Calculations on C14H12N2O3 (space group P-1) with r²SCAN+rVV10 yield a hole mass (at 11° from a) of 9.7 m_e and a hole mass (at 7° from b) of 20 m_e. With r²SCAN+U, we obtain for Sr5Mn5O13 (space group P4/m) a hole mass (in the ab plane) of 2.0 m_e and a hole mass (along c) of 4.2 m_e. Calculations on FeS6F2 (space group P-1) with r²SCAN+rVV10 yield a hole mass (at 20° from [1−11]) of 5.3 m_e and a hole mass (at 9° from [110]) of 19 m_e. Calculations on Rb2SnTe3O12 (space group R-3m) with r2SCAN meta-GGA yield a hole mass (in the ab plane) of 4.9 m_e and a hole mass (along c) of 2.3 m_e. With r²SCAN+U, we obtain for Fe2NbV3(PO4)6 (space group P1) a hole mass (at 19° from the normal to the ab plane) of 20 m_e and a hole mass (at 5° from a) of 47 m_e. Calculations on BaCdCl4 (space group P4/nbm) with r²SCAN+rVV10 yield a hole mass (in the ab plane) of 9.8 m_e and a hole mass (along c) of 4.6 m_e. Calculations on MnGeF4 (space group C2/c) with r²SCAN+U yield a hole mass (at 10° from c) of 1.9 m_e and a hole mass (at 10° from the normal to the bc plane) of 25 m_e. With r2SCAN meta-GGA, we obtain for GaAsO4 (space group I41md) a hole mass (in the ab plane) of 1.3 m_e and a hole mass (along c) of 2.3 m_e. Calculations on Sr2MgHfS5 (space group Cmc21) with r2SCAN meta-GGA yield a hole mass (along c) of 0.48 m_e, a hole mass (along a) of 1.6 m_e and a hole mass (along b) of 2.0 m_e. Calculations on TlAg2PO4 (space group I222) with r2SCAN meta-GGA yield a hole mass (along b) of 0.81 m_e, a hole mass (along c) of 1.6 m_e and a hole mass (along a) of 2.7 m_e. With r2SCAN meta-GGA, we obtain for CuTeF6 (space group P-1) a hole mass (at 8° from the normal to the ac plane) of 0.62 m_e, a hole mass (at 6° from [10−1]) of 2.1 m_e and a hole mass (at 8° from [101]) of 3.4 m_e. Calculations on PbAl12O19 (space group P63/mmc) with r2SCAN meta-GGA yield a hole mass (in the ab plane) of 1.5 m_e. With r²SCAN+rVV10, we obtain for C14H12F2MnO6 (space group P21/c) a hole mass (along b) of 12 m_e. Calculations on Cs2Rb2TeSe (space group P4mm) with r²SCAN+rVV10 yield a hole mass (in the ab plane) of 4.2 m_e and a hole mass (along c) of 4.4 m_e. With r²SCAN+rVV10, we obtain for (H3O)Sc(H5O2)F5·2H2O (space group Pc) a hole mass (along c) of 5.8 m_e, a hole mass (normal to the bc plane) of 21 m_e and a hole mass (along b) of 39 m_e. With r²SCAN+rVV10, we obtain for Sr6Bi3P (space group P21/c) a hole mass (at 7° from c) of 0.94 m_e, a hole mass (along b) of 2.6 m_e and a hole mass (at 7° from the normal to the bc plane) of 4.2 m_e. With r²SCAN+rVV10, we obtain for AcTeF (space group P-6m2) a hole mass (in the ab plane) of 0.96 m_e and a hole mass (along c) of 1.2 m_e. Calculations on CaMg14MnO16 (space group P4/mmm) with r²SCAN+U yield a hole mass (along c) of 1.2 m_e. Calculations on CsCu2AtCl2 (space group P21/m) with r²SCAN+rVV10 yield a hole mass (at 4° from c) of 4.9 m_e, a hole mass (along b) of 5.2 m_e and a hole mass (at 4° from the normal to the bc plane) of 17 m_e. Calculations on Y7CoCl12 (space group R-3) with r²SCAN+rVV10 yield a hole mass (in the ab plane) of 1.8 m_e and a hole mass (along c) of 4.4 m_e. With r²SCAN+rVV10, we obtain for K4BaBr6 (space group Cmcm) a hole mass (along c) of 1.2 m_e, a hole mass (along b) of 6.8 m_e and a hole mass (along a) of 7.5 m_e. Calculations on Ca2TiNbO6 (space group P21/m) with r²SCAN+U yield a hole mass (along a) of 1.8 m_e and a hole mass (along b) of 15 m_e. Calculations on B-V2O5 (space group C2/c) with r2SCAN meta-GGA yield a hole mass (along b) of 1.7 m_e, a hole mass (at 27° from a) of 2.1 m_e and a hole mass (at 27° from the normal to the ab plane) of 4.3 m_e. Calculations on LiRuF5 (space group C2/c) with r2SCAN meta-GGA yield a hole mass (along c) of 3.2 m_e and a hole mass (along b) of 34 m_e. Calculations on Cu4O(PO4)2 (space group Pnma) with r2SCAN meta-GGA yield a hole mass (along a) of 3.9 m_e, a hole mass (along b) of 35 m_e and a hole mass (along c) of 47 m_e. With r²SCAN+U+rVV10, we obtain for KTl2TiCl6 (space group P-1) a hole mass (at 6° from [101]) of 2.1 m_e and a hole mass (at 5° from [10−1]) of 6.7 m_e. With r²SCAN+U+rVV10, we obtain for Fe2InCl8 (space group Cm) a hole mass (at 4° from c) of 3.7 m_e and a hole mass (along b) of 23 m_e. Calculations on CsCuF5 (space group Immm) with r2SCAN meta-GGA yield a hole mass (along a) of 0.20 m_e, a hole mass (along c) of 11 m_e and a hole mass (along b) of 18 m_e. Calculations on Zn2NF (space group Pna21) with r2SCAN meta-GGA yield a hole mass (along a) of 2.0 m_e, a hole mass (along b) of 8.1 m_e and a hole mass (along c) of 8.2 m_e. Calculations on YAgOTe (space group P4/nmm) with r2SCAN meta-GGA yield a hole mass (in the ab plane) of 0.36 m_e and a hole mass (along c) of 1.9 m_e. Calculations on YHAt2 (space group P63/mmc) with r²SCAN+rVV10 yield a hole mass (in the ab plane) of 1.0 m_e and a hole mass (along c) of 0.75 m_e. With r²SCAN+rVV10, we obtain for YInSnBr6 (space group P312) a hole mass (in the ab plane) of 0.98 m_e and a hole mass (along c) of 2.7 m_e.